DFT results

1. Sr$_2$InTaO$_6$ (C2/m), Sn$_{\mathrm{In}}$ center: r²SCAN with HSE06 band edges unpaired electrons (charge +1) 0.00, unpaired electrons (charge 0) 1
2. Ti$_3$W(PO$_4$)$_6$ (R3), N$_{\mathrm{O}}$ center, 9b (0.18, 0.72, 0.83): r²SCAN with HSE06 band edges unpaired electrons (charge +1) 2, unpaired electrons (charge 0) 1, unpaired electrons (charge -1) 0.00
3. Ca$_2$Zr$_3$O$_8$ (C2/m), La$_{\mathrm{Ca}}$ center: r²SCAN with HSE06 band edges (remark: further charges may be stable) unpaired electrons (charge +1) 0.00, unpaired electrons (charge 0) 1
4. NaErO2 (C2/c), F on O's site, site 8f at 0.21 0.44 0.21: r²SCAN with HSE06 band edges (remark: further charges may be stable) unpaired electrons (charge +1) 0.00, unpaired electrons (charge 0) 1